Computed values

Within r2SCAN, monoclinic O₈P₂Pb₃ (C2/c) is found to have an ε∞ of 3.78, an ionic part of the relative permittivity of 15.3, a n of 1.95, an optical anisotropy Δn of 0.061, a sub-bandgap reflectance of 0.103 and an electronic polarizability of 22.8 Å³ per formula unit. When O8P2Pb3 (C2/c) is measured, the refractive index is 1.97.

tetragonal Cu₂F₂O₄Sr₃ (I4/mmm) was studied in r2SCAN and HSE06, where its ε∞ equals 3.81, its ionic part of the relative permittivity equals 19.2, its n equals 1.95, its optical anisotropy Δn equals 0.310, its sub-bandgap reflectance equals 0.104 and its electronic polarizability equals 17.5 Å³ per formula unit.

tetragonal Ca₄OPSb (I4mm) was studied in HSE06, where its ε∞ equals 6.76, its n equals 2.60, its optical anisotropy Δn equals 0.062, its sub-bandgap reflectance equals 0.198 and its electronic polarizability equals 26.2 Å³ per formula unit.

Within HSE06, orthorhombic InMgS₄Sc (Imma) is found to have an ε∞ of 5.80, a n of 2.41, an optical anisotropy Δn of 0.036, a sub-bandgap reflectance of 0.171 and an electronic polarizability of 22.5 Å³ per formula unit.

PbS2 (Pa-3) was studied in r2SCAN and r2SCAN+rVV10 (remark: has imaginary modes), where its ε∞ equals 8.77, its n equals 2.96, its optical anisotropy Δn equals 0.000, its sub-bandgap reflectance equals 0.245, its electronic polarizability equals 14.1 Å³ per formula unit and its highest LO frequency of the IR-active modes equals 189 1/cm.

hexagonal GaO₃Sc (P6₃/mmc) was studied in HSE06, where its ε∞ equals 3.83, its n equals 1.96, its optical anisotropy Δn equals 0.042, its sub-bandgap reflectance equals 0.105 and its electronic polarizability equals 6.37 Å³ per formula unit.

Within r2SCAN+U and HSE06, Ca6Co3FeO12 (C2) is found to have an ε∞ of 4.53, a n of 2.13, an optical anisotropy Δn of 0.327, a sub-bandgap reflectance of 0.130, an electronic polarizability of 31.8 Å³ per formula unit and a highest LO frequency of the IR-active modes of 676 1/cm.

monoclinic BaH₂O₄Sn₂ (P2₁/m) was studied in HSE06, where its ε∞ equals 4.20, its n equals 2.05, its optical anisotropy Δn equals 0.254, its sub-bandgap reflectance equals 0.118 and its electronic polarizability equals 18.1 Å³ per formula unit.

Within HSE06, monoclinic AlO₄W (P2₁/c) is found to have an ε∞ of 5.59, a n of 2.37, an optical anisotropy Δn of 0.304, a sub-bandgap reflectance of 0.165 and an electronic polarizability of 8.79 Å³ per formula unit.

monoclinic NdS₆Y₃ (P2₁/m) was studied in r2SCAN, where its ε∞ equals 6.28, its ionic part of the relative permittivity equals 9.17, its n equals 2.51, its optical anisotropy Δn equals 0.046, its sub-bandgap reflectance equals 0.184 and its electronic polarizability equals 36.2 Å³ per formula unit.

monoclinic H₈MnN₄S₄Sb₂ (C2/c) was studied in r2SCAN+rVV10 and PBEsol+U, where its ε∞ equals 5.89, its ionic part of the relative permittivity equals 4.68, its n equals 2.43, its optical anisotropy Δn equals 0.299, its sub-bandgap reflectance equals 0.173 and its electronic polarizability equals 36.8 Å³ per formula unit.

cubic BeTe (F-43m) was studied in r2SCAN, where its ε∞ equals 6.88, its ionic part of the relative permittivity equals 1.30, its n equals 2.62, its optical anisotropy Δn equals 0.000, its sub-bandgap reflectance equals 0.201 and its electronic polarizability equals 7.16 Å³ per formula unit. Experimentally, it has an electronic permittivity of 7 (zinc blende, 298 K, infrared reflection) and a refractive index of 2.65 (at 589 nm).

Within HSE06, tetragonal Ag₂KS₄Sb (I-42m) is found to have an ε∞ of 5.46, a n of 2.34, an optical anisotropy Δn of 0.211, a sub-bandgap reflectance of 0.160 and an electronic polarizability of 28.1 Å³ per formula unit.

Within HSE06, trigonal AgCaF₆Ga (P-31c) is found to have an ε∞ of 2.16, a n of 1.47, an optical anisotropy Δn of 0.034, a sub-bandgap reflectance of 0.036 and an electronic polarizability of 8.68 Å³ per formula unit.

orthorhombic FO₂P (P2₁2₁2₁) was studied in HSE06, where its ε∞ equals 2.27, its n equals 1.51, its optical anisotropy Δn equals 0.073, its sub-bandgap reflectance equals 0.041 and its electronic polarizability equals 3.46 Å³ per formula unit.

RbUO3Cl (P21/m) was studied in HSE06, where its ε∞ equals 3.03, its n equals 1.74, its optical anisotropy Δn equals 0.215, its sub-bandgap reflectance equals 0.073 and its electronic polarizability equals 12.3 Å³ per formula unit.

Within r2SCAN, SrMg2F6 (P-31m) is found to have an ε∞ of 1.96, an ionic part of the relative permittivity of 4.04, a n of 1.40, an optical anisotropy Δn of 0.000, a sub-bandgap reflectance of 0.028 and an electronic polarizability of 7.07 Å³ per formula unit.

Within HSE06, tetragonal CoMnSe₂ (P-4m2) is found to have an ε∞ of 6.76, a n of 2.60, an optical anisotropy Δn of 0.583, a sub-bandgap reflectance of 0.198 and an electronic polarizability of 13.8 Å³ per formula unit.

Within HSE06, tetragonal Ba₃GeO₅ (I4/mcm) is found to have an ε∞ of 3.52, a n of 1.88, an optical anisotropy Δn of 0.001, a sub-bandgap reflectance of 0.093 and an electronic polarizability of 17.0 Å³ per formula unit. Experimentally, Ba3GeO5 (tetragonal) has a refractive index of 1.91 (at 589 nm, greatest principal value).

Within r2SCAN and r2SCAN+rVV10, monoclinic Au₂SSe (Cm) is found to have an ε∞ of 12.6, an ionic part of the relative permittivity of 0.73, a n of 3.55, an optical anisotropy Δn of 1.361, a sub-bandgap reflectance of 0.314 and an electronic polarizability of 17.1 Å³ per formula unit.

Within HSE06, tetragonal Al₂Te₄Zn (P-42m) is found to have an ε∞ of 7.24, a n of 2.69, an optical anisotropy Δn of 0.006, a sub-bandgap reflectance of 0.210 and an electronic polarizability of 34.1 Å³ per formula unit.

Within r2SCAN and r2SCAN+rVV10, monoclinic GaRbS₂ (C2/c) is found to have an ε∞ of 4.02, an ionic part of the relative permittivity of 4.04, a n of 2.01, an optical anisotropy Δn of 0.088, a sub-bandgap reflectance of 0.112 and an electronic polarizability of 12.4 Å³ per formula unit.

Within HSE06, monoclinic Ag₃BiF₇ (Cm) is found to have an ε∞ of 5.37, a n of 2.32, an optical anisotropy Δn of 1.490, a sub-bandgap reflectance of 0.158 and an electronic polarizability of 24.4 Å³ per formula unit.

Within r2SCAN+rVV10 and HSE06, orthorhombic Mg₃MnTe₄ (Pmn2₁) is found to have an ε∞ of 5.20, an ionic part of the relative permittivity of 2.24, a n of 2.28, an optical anisotropy Δn of 0.030, a sub-bandgap reflectance of 0.152 and an electronic polarizability of 36.7 Å³ per formula unit.